{"compound": "the aqueous cleavage of the Si-N bond of Si(NH2)2(OH)-NHSiH3 (a cluster model of silicon nitride) by acid hydrolysis with H3O⁺", "system": "no further explicit waters, etchant at 1 mol/L, associative path", "method": "PBE0-D3(BJ)/SMD//B3LYP-D4", "remark": "this method missed its lab check; with so few waters the separated reactants lie too high, so the etchant seems too reactive", "ΔG of the reactant complex vs. separated reactants (25 °C) [kJ mol⁻¹]": -94.7, "Gibbs energy of activation for TS1 measured from the separated reactants (Si-O formation and H transfer, 25 °C) [kJ mol⁻¹]": -26.8, "G_rel of the 1st intermediate (adduct, T = 25 °C, referenced to separated reactants) [kJ mol⁻¹]": -141.5, "ΔG‡(TS2, H transfer) measured from the separated reactants at 25 °C [kJ mol⁻¹]": -27.6, "Gibbs energy ΔG of the 2nd intermediate (addition complex) relative to the infinitely separated reactants at 25 °C [kJ mol⁻¹]": -117.7, "Gibbs energy ΔG of the Si–N bond-breaking transition state TS3 at 25 °C referenced to infinitely separated reactants [kJ mol⁻¹]": -96.7}
{"compound": "aqueous reaction of water with the Sc2O3 model cluster Sc(OH)2(H2O)-OSc(OH)2(H2O) that breaks the Sc–O bond", "system": "3 further explicit waters, in pure water, hydrolysis", "method": "ωB97M-V/SMD//B3LYP-D4", "remark": "this method missed its lab check; includes the metal's uptake of water; the metal may hold too few waters; forms with a further bridge, which can be much lower, were left out", "ΔG of the reactant complex vs. separated reactants (25 °C) [kJ mol⁻¹]": -50.8, "activation free energy ΔG‡ for breaking the Sc-O bond at 25 °C (referenced to infinitely separated reactants) [kJ mol⁻¹]": -4.9, "relative free energy of the product complex (PC) at 25 °C, with the sum of the isolated reactants set to zero [kJ mol⁻¹]": -33.6}